DFT results

compound & space group & system & theory & remark & result \\
\hline
Mo$_{3}$NbSe$_{8}$ & Imm2 & bismuth dopant on a molybdenum site (site 2 of 2), 1 in every 6 substituted & SevenNet-l3i5 (machine-learned potential) & doubtful: it includes the strain energy of another functional's geometry & substitution energy 3.56 eV \\
hcp Ag & - & (0001) surface plane, 9.6 Å thick & LDA+SOC & - & density of states within about 0.2 eV of the Fermi level 0.313 states/eV per atom \\
F$_{4}$FeNi & Cmmm & neutral fluorine vacancy (next to 1 Fe and 2 Ni), 24-site supercell, all Δμ = 0 relative to the elemental phases & AM05 & - & defect formation energy 4.36 eV \\
WMoGe2Si2 & C2/m & (100) surface, 8.1 Å film & BLYP & doubtful: it includes the strain energy of another functional's geometry & surface energy 1.03 J/m² \\
Cd$_{2}$ClP & P3m1 & two-dimensional (2D) nanosheet, 1L & SevenNet-0+D3(BJ) (machine-learned potential) & - & energy of formation -0.33 eV per atom \\
PbSc$_{2}$ & P6$_{3}$/mmc & (10$\bar{1}$0) surface plane, 13.3 Å thick & LDA & - & work function 3.79 eV \\
CdClNZn & R3m & (11$\bar{2}$0) surface plane, 5.2 Å thick & PBEsol & - & surface energy 0.49 J/m² \\
HfPtSSe$_{3}$ & Pm & two-dimensional (2D) nanosheet, 2 ML & PBE+D3(BJ) & - & cleavage energy 0.52 J/m² \\